Computed values

Na2KPO4 [I-42m]
functional: GGA-PBEsol
mean atomic volume: 13.9 Å³ per atom

SiH3I [Cmc21, orthorhombic], at 4 GPa
functional: HSE06+D3
remark: doubtful: two programs disagree under rVV10
lattice parameter a: 6.479 angstrom

Cd2OS [P3m1], at 1.5 GPa
functional: HSE
theoretical smallest direct gap: 0.572 eV

Cd3MgSe4 [R3m]
functional: r²SCAN
theoretical band gap Eg: 1.38 eV

Cu2NiZrO4 [P2/m]
functional: GGA-PBEsol
remark: doubtful
conduction-band effective mass: 1.18 mₑ

Ni4Au [C2/m, monoclinic]
functional: HSE
heat of formation: 0.00 eV/atom

AgAl2O3Br [Cm, monoclinic]
functional: HSE12
min. optical phonon freq. at Γ (imag. as negative): 39.20 1/cm

Mg2Ta2Ti [I4/mmm]
functional: mBEEF
heat of formation: 0.18 eV/atom